At the GGA-PBEsol level, the (110) facet of N₂TaW [Cmc2₁, orthorhombic] (4.1 Å thick film) shows a γ_surf of 2.77 J/m².
At the r²SCAN level, Al₂BiGa₄N₈Sc [Pm, monoclinic] shows a V/N of 12.5 Å³ per atom.